DFT (PBEsol) gives TiSi3O8 [P2/m] (+1.5% biaxial strain in the (001) plane, other dimensions held) a CBM effective mass of 1.07 m_0.
DFT (PBEsol) gives BaSc2FeO6 [R-3] (+1.5% shear strain between [0001] and [1-100]) a mean density of states in a window of roughly ±0.2 eV centred on EF of 0.548 states/eV per atom, a spin polarisation near the Fermi level of -100 %, a maximum local spin moment of 1.598 μB, an E(ε) − E(0) of 0.349 meV atom⁻¹ and a shear stress τ of 0.588 GPa.
DFT (PBEsol) gives CuPdAu7 [P-31m] a mean atomic volume of 16 A^3/atom.
HSE06+D3(BJ) predicts that AgS2TaO7 [Cmcm] (+1.6% biaxial strain in the (100) plane) has a calculated direct band gap of 3.646 eV.
PBEsol+DMFT gives W2TiSe6 [P-6m2] a maximum PM-phase persistent d-shell moment of 0.000 μB, a largest instantaneous d-shell magnetic moment of 1.490 μB and a mass enhancement m*/m of 1.068.
DFT (r2SCAN) predicts that Ca3Au2Hg2Sb4 [P-3m1] has a ΔEf of -0.7 eV per atom.
DFT (PBEsol) predicts that BaPbTi2O6 [Amm2] (remark: doubtful) has a CBM effective mass of 0.75 m_0.
B3PW91 gives ordered Cd0.5Hg0.5Se [R3m] a calculated band-gap energy of 0.7 eV.